DFT results

r2SCAN+rVV10 shifted to the HSE06 gap run on C14H13N3O (P2_1, no. 4) finished: photon energy at which the direct absorption coefficient reaches 1 μm⁻¹ = 3.62 eV, calculated absorption threshold measured from the band-gap energy = 0.01 eV, photon energy at which the direct absorption coefficient reaches 10 μm⁻¹ = 3.85 eV, coefficient of direct absorption for 589 nm light = 0.00 per μm, photovoltaic efficiency limit of a 0.5 μm film from direct optical transitions = 0.8 %
r2SCAN shifted to the HSE06 gap run on Rb4CuSi2O7 (P-1, no. 2) finished: photon energy at which the direct absorption coefficient reaches 1 μm⁻¹ = 3.83 eV, calculated absorption threshold measured from the band-gap energy = 0.02 eV, photon energy at which the direct absorption coefficient reaches 10 μm⁻¹ = 5.12 eV, coefficient of direct absorption for 589 nm light = 0.00 per μm, photovoltaic efficiency limit of a 0.5 μm film from direct optical transitions = 0.1 %
r2SCAN+rVV10 shifted to the HSE06 gap run on GdAuS2 (R-3m) finished: photon energy at which the direct absorption coefficient reaches 1 μm⁻¹ = 3.03 eV, calculated absorption threshold measured from the band-gap energy = 0.28 eV, photon energy at which the direct absorption coefficient reaches 10 μm⁻¹ = 3.53 eV, coefficient of direct absorption for 589 nm light = 0.00 per μm, photovoltaic efficiency limit of a 0.5 μm film from direct optical transitions = 4.0 %
r2SCAN shifted to the HSE06 gap run on NaPdZr2F11 (C2/m) finished: photon energy at which the direct absorption coefficient reaches 1 μm⁻¹ = 4.46 eV, calculated absorption threshold measured from the band-gap energy = 0.01 eV, photon energy at which the direct absorption coefficient reaches 10 μm⁻¹ = 4.50 eV, coefficient of direct absorption for 589 nm light = 0.00 per μm, photovoltaic efficiency limit of a 0.5 μm film from direct optical transitions = 0.0 %
r2SCAN+rVV10 shifted to the HSE06 gap run on Rb3Ca2Br3Cl4 (Immm, no. 71) finished: photon energy at which the direct absorption coefficient reaches 1 μm⁻¹ = 6.03 eV, calculated absorption threshold measured from the band-gap energy = 0.35 eV, photon energy at which the direct absorption coefficient reaches 10 μm⁻¹ = 6.76 eV, coefficient of direct absorption for 589 nm light = 0.00 per μm, photovoltaic efficiency limit of a 0.5 μm film from direct optical transitions = 0.0 %
r2SCAN shifted to the HSE06 gap run on Sr5(AsO4)3Cl (P6_3/m, no. 176) finished: photon energy at which the direct absorption coefficient reaches 1 μm⁻¹ = 6.33 eV, calculated absorption threshold measured from the band-gap energy = 0.38 eV, photon energy at which the direct absorption coefficient reaches 10 μm⁻¹ = 6.97 eV, coefficient of direct absorption for 589 nm light = 0.00 per μm, photovoltaic efficiency limit of a 0.5 μm film from direct optical transitions = 0.0 %
r2SCAN shifted to the HSE06 gap run on SnSO4 (P2_1/c, no. 14) finished: photon energy at which the direct absorption coefficient reaches 1 μm⁻¹ = 5.64 eV, calculated absorption threshold measured from the band-gap energy = 0.14 eV, photon energy at which the direct absorption coefficient reaches 10 μm⁻¹ = 5.79 eV, coefficient of direct absorption for 589 nm light = 0.00 per μm, photovoltaic efficiency limit of a 0.5 μm film from direct optical transitions = 0.0 %
r2SCAN+rVV10 shifted to the HSE06 gap run on BiPS4 (P2_1/c, no. 14) finished: photon energy at which the direct absorption coefficient reaches 1 μm⁻¹ = 3.00 eV, calculated absorption threshold measured from the band-gap energy = 0.25 eV, photon energy at which the direct absorption coefficient reaches 10 μm⁻¹ = 3.20 eV, coefficient of direct absorption for 589 nm light = 0.00 per μm, photovoltaic efficiency limit of a 0.5 μm film from direct optical transitions = 4.7 %
r2SCAN+rVV10 shifted to the HSE06 gap run on Ga2SbOCl7 (P2_1/m, no. 11) finished: photon energy at which the direct absorption coefficient reaches 1 μm⁻¹ = 5.04 eV, calculated absorption threshold measured from the band-gap energy = 0.04 eV, photon energy at which the direct absorption coefficient reaches 10 μm⁻¹ = 5.08 eV, coefficient of direct absorption for 589 nm light = 0.00 per μm, photovoltaic efficiency limit of a 0.5 μm film from direct optical transitions = 0.0 %
r2SCAN+U+rVV10 shifted to the HSE06 gap run on CrSiF6·4H2O (P2_1/c, no. 14) finished: photon energy at which the direct absorption coefficient reaches 1 μm⁻¹ = 4.62 eV, calculated absorption threshold measured from the band-gap energy = 0.05 eV, photon energy at which the direct absorption coefficient reaches 10 μm⁻¹ = 8.76 eV, coefficient of direct absorption for 589 nm light = 0.00 per μm, photovoltaic efficiency limit of a 0.5 μm film from direct optical transitions = 0.0 %
r2SCAN+U shifted to the HSE06 gap run on CaCo2O4 (Pnma) finished: photon energy at which the direct absorption coefficient reaches 1 μm⁻¹ = 3.61 eV, calculated absorption threshold measured from the band-gap energy = 0.05 eV, photon energy at which the direct absorption coefficient reaches 10 μm⁻¹ = 3.98 eV, coefficient of direct absorption for 589 nm light = 0.00 per μm, photovoltaic efficiency limit of a 0.5 μm film from direct optical transitions = 0.8 %
r2SCAN+rVV10 shifted to the HSE06 gap run on C19H13Cl2NO2S (P-1, no. 2) finished: photon energy at which the direct absorption coefficient reaches 1 μm⁻¹ = 3.94 eV, calculated absorption threshold measured from the band-gap energy = 0.05 eV, photon energy at which the direct absorption coefficient reaches 10 μm⁻¹ = 4.76 eV, coefficient of direct absorption for 589 nm light = 0.00 per μm, photovoltaic efficiency limit of a 0.5 μm film from direct optical transitions = 0.0 %